Al2NP (P3m1) was studied in PBEsol (remark: doubtful: it includes the strain energy of another functional's geometry), where its E_form equals -0.77 eV/atom.
Within r²SCAN, rhombohedral Ge1 Si3 Sn1 (R3m, rhombohedral) is found to have an E_form of 0.12 eV/atom.
trigonal C1 Hf1 Pb1 Se1 (P3m1, trigonal) was studied in PBE (remark: doubtful: it includes the strain energy of another functional's geometry), where its E_form equals 0.02 eV/atom.
Within PBE+D3(BJ), monoclinic Mo1 Re3 S4 Se4 (Pm, monoclinic) is found to have an E_form of -0.45 eV/atom.
Within PBE, rhombohedral Au1 C1 K5 Se1 (R3m, rhombohedral) is found to have an E_form of -0.01 eV/atom.
rhombohedral Co2 O1 S1 (R3m, rhombohedral) was studied in PBE, where its E_form equals -0.25 eV/atom.
monoclinic Ge1 Hf2 Ni2 Si3 (Pm, monoclinic) was studied in TPSS (remark: doubtful: it includes the strain energy of another functional's geometry), where its E_form equals -0.41 eV/atom.
Within PET-MAD-S 1.6 (machine-learned potential), monoclinic In1 N3 Sc1 Y1 (C2/m, monoclinic) is found to have an E_form of -1.37 eV/atom.
rhombohedral Bi1 O2 Rb1 (R-3m, rhombohedral) was studied in SevenNet-l3i5 (machine-learned potential), where its E_form equals -1.25 eV/atom.
Within PET-OMAD-S (machine-learned potential), monoclinic Ge2 Si2 Ti3 V1 (Pm, monoclinic) is found to have an E_form of -0.66 eV/atom.
Within MACE-MPA-0 (machine-learned potential), rhombohedral Cu1 Li1 O6 Ta2 (R32, rhombohedral) is found to have an E_form of -2.51 eV/atom.
Within LDA, hexagonal C6 Sn1 (P6/mmm, hexagonal) (remark: doubtful: it includes the strain energy of another functional's geometry) is found to have an E_form of 0.33 eV/atom.
Within PBEsol, LiCaPb2 (F-43m) is found to have an E_form of -0.29 eV/atom.
monoclinic Co2 Cs2 O7 Sc2 (C2/m, monoclinic) was studied in PBE+U, where its E_form equals -2.12 eV/atom.
Within PET-OMat-S (machine-learned potential), orthorhombic Ag1 Ni1 Pd1 Sn1 (Amm2, orthorhombic) is found to have an E_form of -0.18 eV/atom.
Within PBE+D3(BJ), SeS (C2) (C2 order with 33% unlike pairs) is found to have an E_form of -0.02 eV/atom.